DFT-r2SCAN gives HSQ (0001) (P321, #150) a valence band maximum below the vacuum level of 7.90 eV.
DFT-r2SCAN predicts that FeCoAs2 (Cm, #8) has a calculated density of 6.42 g/cm³, an energy above the convex hull of competing phases of 350 meV per atom, a cohesive energy of 3.67 eV atom⁻¹ and a D(E_F) of 0.47 per eV per atom.
DFT-HSE06 gives K3Ta2TcO8F (P4/mmm, #123) a theoretical VBM–CBM gap of 0.00 eV.
r2SCAN+rVV10 gives BiSnF5 (P4mm) an atomic volume of 15.0 Å³/atom.